freestanding (100)-oriented rutile TiO2 (P42/mnm) film 6 cation layers thick, 2×2 cell, with 1 × (O replaced by 2 F) on each face per 54 Å² cell by PBEsol on r²SCAN+rVV10 geometries (remark: not checked against measurements; these methods wrongly put other TiO2 phases below rutile) → energy relative to the bulk rutile (P42/mnm) phase and free HF and H2O at 0 K 111.8 meV per cation